Simulation summary

BaSrIrO4 (I4mm), +4.5% [110]/[001] shear strain
functional: DFT (PBEsol)
DOS near E_F (about ±0.2 eV): 0.534 states/eV per atom
elastic strain energy: 4.754 meV atom⁻¹
τ_shear: 2.355 GPa

Sb2Ge3O9, 2D sheet, uniaxially strained in-plane by +1.5%, normal to a shortest lattice vector, remaining dimensions unchanged
functional: DFT (r2SCAN)
E_vac − E_CBM: 2.02 eV

ordered Mg0.5Zn0.5F2 (Cmmm), +3% [010]/[001] shear strain
functional: DFT (PBE)
computed smallest direct gap: 4.827 eV

Sr2BiNbO6 (Amm2)
functional: SevenNet-0 (machine-learned potential)
formation enthalpy: -2.41 eV atom⁻¹

ordered TiS0.5SeTe0.5 (Cm)
functional: vdW-DF-C09
DOS near E_F (about ±0.2 eV): 0.298 states/eV per atom

HgZnSeTe (P3m1), on the lattice of HgZnSTe
functional: hybrid DFT (HSE06)
computed electronic band gap: 0.00 eV

ordered Li3OCl0.5Br0.5 (P4/mmm), +2.4% [001] uniaxial strain
functional: DFT (PBE)
remark: without LO-TO splitting
highest Γ-point phonon frequency: 534 cm^-1

AuCu2Ti (F-43m)
functional: EAM (force field)
lowest optical phonon frequency at Γ (imaginary shown as negative): 126.6 cm^-1

Pt6ZnSn (P4/mmm)
functional: MACE-MPA-0 (machine-learned potential)
formation enthalpy: -0.37 eV atom⁻¹

CuGeSSe (Pm)
functional: rev-vdW-DF2
DOS near E_F (about ±0.2 eV): 0.429 states/eV per atom

HfWTi2O8 (Pmm2)
functional: DFT-LDA
DOS near E_F (about ±0.4 eV): 0.140 states/eV per atom

Hg2STe (P3m1)
functional: DFT (PBEsol)
D_calc: 7.771 g/cm^3
average nearest-neighbour interatomic distance: 2.618 angstrom
lattice parameter along the a axis: 4.381 angstrom
lattice parameter c: 7.210 angstrom
mean Hg-site bond distance (CN = 4): 2.695 angstrom